DFT results

monoclinic ordered In0.6Al0.4As [No. 8] by r²SCAN → hole mass (harmonic mean over directions) 0.149 m_e